DFT results

Task: estimate the DFT (PBEsol) result for A15 Nb₃Sb (remark: doubtful: the average over energy may be far from the value at the Fermi level itself, and can even change the other way).
Answer: near-Fermi-level density of states (DOS, window half-width ≈ 0.4 eV) 0.717 states/eV per atom

Task: estimate the TM result for the P_Se defect (site 2 of 5) in trigonal ordered HfS₀.₆SeTe₀.₄ (space group P3m1) (site fraction 1/15) (remark: doubtful: it includes the strain energy of another functional's geometry).
Answer: substitutional energy 1.34 eV

Task: estimate the r2SCAN+rVV10 result for the Cr_Mn defect in monoclinic Mn₂SrF₆ (space group C2/m) (site fraction 1/8) (remark: not the ground state).
Answer: total spin magnetic moment of the cell 39 μ_B and largest single-site spin moment (m_max) 4.378 μ_B

Task: estimate the PET-OMat-S (machine-learned potential) result for the Va_Cr⁰ defect in orthorhombic AlCr (space group Imma) (supercell of 36 atoms, under aluminum-rich conditions).
Answer: E_f 1.01 eV

Q: What does r2SCAN+rVV10 give for the U_Ni⁰ defect (6-fold site) in AuBe5-type Ni₅U (supercell of 24 atoms, under nickel-rich conditions)?
A: The E_f is 3.03 eV.

Q: What does DFT-LDA give for hexagonal MnTaB₄ (space group P6/mmm)?
A: The near-Fermi-level density of states (DOS, window half-width ≈ 0.4 eV) is 0.338 states/eV per atom and the largest single-site spin moment (m_max) is 2.108 μ_B.

Q: What does HSE06 hybrid DFT give for a (001) slab of monoclinic Zn₃Cu₂Au₄ (space group C2/m) (5.9-Å-thick slab)?
A: The vacuum work function is 4.56 eV.

Task: estimate the r2SCAN meta-GGA result for the Lu_Ta defect in rhombohedral TaLaBa₂O₆ (space group R3̄) (site fraction 1/4).
Answer: cell length a 6.179 Å, c 14.88 Å, mean dopant–neighbour distance over the 6 closest atoms 2.146 Å and relative variation of the volume per atom 1.261 %

Q: What does HSE06 hybrid DFT give for a (100) slab of triclinic LaO₂ (space group P1̄) (8.8-Å-thick slab) (remark: doubtful: it includes the strain energy of another functional's geometry)?
A: The surface energy σ is 0.52 J/m2.

Q: What does BEEF-vdW give for the Taᵢ⁰ defect in trigonal ordered Ta₁.₇₅Nb₀.₂₅N (space group P3m1) (calculated in a cell of 48 atoms)?
A: The near-Fermi-level density of states (DOS, window half-width ≈ 0.4 eV) is 0.453 states/eV per atom.

Task: estimate the HSE06 hybrid DFT result for the (100) surface of YAu3Ga2 (space group C2/m) (7.6 Å film).
Answer: vacuum work function 4.46 eV

Task: estimate the DFT (PBEsol) result for a (101) slab of tetragonal Ga₂MgTe₄ (space group I4̄2m) (5.4-Å-thick slab).
Answer: IP 5.44 eV